Computed values

film of cubic ZnS (110) on rhombohedral CdCN2 (11-20), lattice match 2
functional: r2SCAN+rVV10 with HSE06 band edges
valence band step from the substrate to the film: -0.108 eV
conduction band step from the substrate to the film: -0.301 eV

tetragonal YSi2 (001)/cubic ZnS (110) interface
functional: r2SCAN+rVV10
remark: this method failed a lab check: work of separation
ideal work of separation: 0.530 J m⁻²

film of tetragonal CdZnTe2 (001) [zincblende (100)] on orthorhombic BaCeO3 (010)
functional: r2SCAN+rVV10 with HSE06 band edges
valence band step from the substrate to the film: 1.69 eV
conduction band step from the substrate to the film: -0.682 eV

Nb2Ru2Ir (space group I4/mmm)
functional: r²SCAN
net magnetic moment μ: 0.00 μB per atom

cubic SrTiO3 (110)/monoclinic LaTaO4 (100) interface
functional: r2SCAN+rVV10
ideal work of separation: 1.25 J m⁻²
shortest interatomic distance across the interface: 2.37 Å
interface dipole barrier: 0.165 eV

ZnTe/MgSeTe (25% Te) heterojunction, (001) orientation, at the in-plane lattice constant of Zn0.5625Cd0.4375Se
functional: HSE06+SOC
conduction band step from the first layer to the second layer: -0.468 eV
valence band step from the second layer to the first layer: 1.25 eV
calculated Eg(first layer): 2.02 eV
calculated Eg(second layer): 2.80 eV

Hf6RuSb2 (space group P-62m)
functional: r²SCAN
ΔHf: -0.55 eV per atom

K3W4O12 (space group Im-3m)
functional: r²SCAN
bulk modulus B0: 234 GPa

(11-21)-oriented PbGe2O6 surface (space group P-31m)
functional: r²SCAN
γ_surf: 1.40 J m⁻²

monolayer WTeS stacked on monolayer PtSeS
functional: r2SCAN+rVV10
binding energy Eb: 16.2 meV Å⁻²
interlayer distance d: 3.31 Å
interfacial dipole step ΔV: -0.0331 eV

Fm-3m Na2Se(110) on Pm-3m Ca3SnO(110), fit 2
functional: r2SCAN+rVV10 with HSE06 band edges
valence band step from the substrate to the film: -3.18 eV
conduction band step from the substrate to the film: -0.470 eV

hexagonal Mg (0001)/B20 PdGa (100) interface
functional: r2SCAN+rVV10
ideal work of separation: 1.88 J m⁻²
shortest interatomic distance across the interface: 2.52 Å
work function difference (film minus the substrate): -0.704 eV

Rh (111) contact to BiOI monolayer
functional: r2SCAN+rVV10 with HSE06 band edges
remark: this method failed a lab check: a barrier's change between two contacts, against spectra
n-type Schottky barrier: -0.359 eV
p-type Schottky barrier: 2.41 eV

ZnCdSe (56.25% Zn)/MgS heterojunction, (001) orientation, at the in-plane lattice constant of Zn0.75Cd0.25Se
functional: HSE06+SOC
conduction band step from the first layer to the second layer: 1.07 eV
valence band step from the second layer to the first layer: 1.54 eV
calculated Eg(first layer): 1.79 eV
calculated Eg(second layer): 4.40 eV

HfCoNi2Be2 (space group Cmmm)
functional: r²SCAN
V/N: 11.2 Å³ per atom

monoclinic HfZrO4 (10-2) [ferroelectric hafnia (210)]/trigonal GeO2 (10-10) interface
functional: r2SCAN+rVV10
shortest interatomic distance across the interface: 1.77 Å
interface dipole barrier: -2.94 eV